DFT results

When a stack of monoclinic HfO2(010) between Pt(111) electrodes (interface-2) is calculated with DFT-r2SCAN (remark: one small model of the interface), the areal density of electrode–oxide Pt-Hf bonds is 5.6 per nm², the average length of interfacial Pt-Hf bonds between electrode and oxide is 2.90 Å, the areal density of electrode–oxide Pt-O bonds is 7.5 per nm² and the average length of interfacial Pt-O bonds between electrode and oxide is 2.07 Å.